Simulation summary

When CdMn₄Se₅ (space group Cmcm, #63) is calculated with r2SCAN+rVV10, the average volume per atom is 20.3 Å³ per atom.

We ran HSE06 on K₂LiSb₃O₉ (space group P3̄, #147) and found that its calculated energy gap is 4.65 eV.

When Ni₂CuSi₂ (space group Pmc2₁, #26) is calculated with r²SCAN, the net magnetic moment μ is 0.00 μB/atom.

When Fe₆WO₁₂ (space group R3̄, #148) is calculated with HSE06, the formation energy from the elements is -1.76 eV/atom.

We ran r²SCAN on ScTiCN (space group R3m) and found that its ρ_calc is 4.57 g/cm³, its energy above the convex hull of competing phases is 140 meV per atom, its cohesive energy (E_coh) is 6.72 eV/atom and its Fermi-level density of states is 0.09 per eV per atom.

We ran r2SCAN+U+rVV10 on Ni₃SnO₅ (space group C2, #5) and found that its net magnetic moment μ is 0.00 μB/atom.

We ran r2SCAN+DMFT at 600 K with a fixed double counting on Y₂Fe₃RhGe₄ (space group Ibam, #72) (double counting: fixed, bands: r2scan, kelvin: 600) and found that its relative DMFT spectral weight of the magnetic ions at the poorer gap edge (taken as 0 for no gap or a gap set by a wide band) is 0.00 %.

When LaTa2NbN6 (space group P21/c) is calculated with HSE06, the formation energy from the elements is -1.22 eV/atom.